DFT results

Compound & Space group & Case & Method & Remark & Result & experimental value \\
\hline
PtNi & No. 221 & - & EAM (force field) & doubtful: the cell is unstable against strain in DFT & bulk elastic modulus 207 GPa & - \\
indium gallium aluminum oxide (In2GaAlO6) & Cm & -1% axial strain in the [010] direction & MACE-MPA-0+D3(BJ) (machine-learned potential) & - & energy difference ΔE with respect to the unstrained lattice 0.763 meV/atom; uniaxial stress σ (positive in tension) -2.149 GPa & - \\
CuSnTeSe & R3m & - & PET-OMat-S (machine-learned potential) & - & Voigt–Reuss–Hill shear modulus 18.08 GPa; Young's modulus E in the Hill approximation 49.16 GPa; elastic stiffness coefficient c$_{11}$ 77.53 GPa; elastic stiffness coefficient c$_{12}$ 48.42 GPa; elastic stiffness coefficient c$_{13}$ 46.04 GPa; elastic stiffness coefficient c$_{33}$ 88.94 GPa & - \\
Mg$_{2}$Si & No. 225 & - & PET-OMAD-S (machine-learned potential) & - & bulk elastic modulus 52 GPa & bulk modulus = 57 GPa \\
RhAgCu4 & Cm & - & GGA-PBE & - & avg. NN distance at the Rh site (12 neighbors) 2.683 angstrom & - \\
RuHfB & No. 189 & - & r²SCAN & - & average DOS within approximately ±0.2 eV of the Fermi level 0.223 states/eV per atom & - \\
Al4Te2SeS & P3m1 & on the lattice of Ga4Te2SeS & PBE+D3(BJ) & - & avg. NN distance r$_{NN}$ 2.521 angstrom; avg. NN distance at the Al site (4 neighbors) 2.542 angstrom & - \\
Pd$_{2}$BaSb$_{2}$ & No. 123 & fixed BaPd$_{2}$As$_{2}$ cell & vdW-DF-C09 & - & average DOS within approximately ±0.2 eV of the Fermi level 0.271 states/eV per atom & - \\